Task: estimate the r²SCAN result for decohesion at a (111) layer of interstitial hydrogen atoms in C (carbon) (Fd-3m) (18.24 H per nm² or 1 per primitive cell of the plane, neutral cell, cut between atomic planes 1.54 Å apart, with H on the relaxed surface after cleaving).
Answer: Bader charge of H -0.03 e, shortest H-C distance 1.103 Å, height of H above the outermost host atom 1.10 Å and magnetic moment of H 0.00 μB

Q: What does r²SCAN-D4//ωB97X-D3(BJ) give for the reactant complex for MoCl5 + B(OH)(OSiH3)2 → Mo(OB(OSiH3)2)Cl4 + HCl in the gas phase (doublet; second reactant: a molecular model of boron's hydroxyl; surface modeled: silica) (remark: not checked against measurements)?
A: The enthalpy at 298 K relative to the separated reactants is -44.1 kJ/mol.

Task: estimate the ωB97M-V//PBE0-D3(BJ) result for the gas-phase reaction SnH3F → SnH2 + HF (remark: not checked against measurements).
Answer: reaction enthalpy at 298 K 132.2 kJ/mol, Gibbs energy of reaction at 298 K and 1 bar 91 kJ/mol, Gibbs energy of reaction at 500 K and 1 bar 63 kJ/mol and Gibbs energy of reaction at 700 K and 1 bar 35 kJ/mol

Q: What does rev-vdW-DF2 give for scission of surface-bound Al(CH3)ClI into surface-bound AlClI and CH3 on the Al/Sc termination of Al3Sc(111) (remark: this method puts whole depositions too far uphill)?
A: The reaction energy (each species adsorbed separately) is 0.46 eV.